Al$_2$S$_3$ (Cc), fixed Al$_2$Se$_3$ cell
functional: vdW-DF-cx
m$_h$* (harmonic average over directions): 1.871 mₑ

ordered Al$_{0.5}$Ga$_{1.5}$O$_3$ (R3), (0001) biaxial strain, ε$_∥$ = +3%, ε$_⊥$ = 0
functional: DFT-PBE
m$_h$* (harmonic average over directions): 1.665 mₑ
elastic strain energy: 26.20 meV/atom
mean in-plane normal stress in the tension-positive convention: 13.86 GPa